Compound	Symmetry	Case	Theory	Remark	Workfunction [eV]	expt.
AlGa2La4	R-3m	(10-11) surface, 4.4 Å film	r2SCAN+D3(BJ)	-	2.4	-
Zn5Ti2Si	Pbam	(100) surface, 13.7 Å film	PBEsol	-	3.6	-
Sn4Rh	P4/nbm	(100) surface, 12.6 Å film	r2SCAN	-	4.3	-
MoAs2	C2/m	(010) surface, 9.8 Å film	LDA	-	4.7	-
Zn3Ni2IrLa3	P-62m	(10-10) surface, 12.3 Å film	r2SCAN	-	2.6	-
hcp Hf	-	(0001) surface, 10.0 Å film	LDA	-	4.6	Hf (P63/mmc): work function = 3.53 eV (thermal work function, thermionic)
TiZrGe	I4/mmm	(001) surface, 7.4 Å film	HSE06	-	3.2	-
Hf6GeAs2	P-62m	(10-10) surface, 18.7 Å film	HSE06	-	3.9	-
PdNi2Sn4	C2/m	(110) surface, 3.9 Å film	HSE06	-	4.6	-
TaV5W4	P4/mmm	(101) surface, 9.0 Å film	r2SCAN+SOC	-	3.9	-
AuPd3Sb8	R-3	(0001) surface, 11.3 Å film	optB88-vdW	-	4.5	-
PtIn2	I4/mcm	(101) surface, 10.6 Å film	AM05	-	4.1	-
RhCr	Cmmm	(100) surface, 8.6 Å film	vdW-DF-C09	-	4.7	-
Ga2Y4N	-	(001)-oriented slab, about 15 Å thick (on the ordered crystal's own axes), with Dy for the outermost Y	PBEsol	-	2.6	-
CaCuAl	-	(100) film, about 14 Å thick (on the ordered crystal's own axes), with Zn for the outermost Cu	LDA	-	3.5	-
WFr2OCl5	I4mm	(100) surface, 14.3 Å film	r2SCAN	-	4.5	-
Ga2Zr2Hf	P4/mbm	(101) surface, 11.5 Å film	PBEsol	-	3.8	-
CoZrSi	Pnma	(001) surface, 10.6 Å film	r2SCAN+SOC	-	3.4	-
Sc5AsSe5	C2/m	(100) surface, 5.7 Å film	r2SCAN+D3(BJ)-ATM+SOC	-	3.8	-
Y5PtZn4	P4/mmm	(101) surface, 6.9 Å film	HSE06	-	3.4	-
RhTi2	I4/mmm	(110) surface, 10.7 Å film	r2SCAN	-	4.2	-
ZnAuHf4C2	P-6m2	(11-20) surface, 8.1 Å film	r2SCAN	-	3.4	-
MgRuIn2	Cmcm	(010) surface, 10.5 Å film	SG4	-	3.1	-
Mn2CoZn	-	(110) film, about 8 Å thick, with Mg for the outermost Zn	HSE12s	doubtful	3.6	-
LaPtGa2Al	Imm2	(100) surface, 12.8 Å film	HSE06	-	4.0	-
CsK2Au2	-	(100) film, about 10 Å thick (on the ordered crystal's own axes)	r2SCAN	-	2.1	-
SrRuGa	P4/nmm	(101) surface, 11.3 Å film	HSEsol	-	3.8	-
MoTaSe4	Pmma	2D sheet, 4 layers	r2SCAN+D3(BJ)	-	5.6	-
Sc2SbTe	P6_3/mmc	(11-20) surface, 6.1 Å film	r2SCAN	-	3.9	-
Ag2Ca3Ba2	C2/m	(110) surface, 8.4 Å film	MS0	-	2.5	-
Au5La4Ca	P4/mmm	(101) surface, 10.8 Å film	optB88-vdW	-	2.8	-
Sc6Sn2O	Fm-3m	(111) surface, 10.2 Å film	PBEsol	-	3.9	-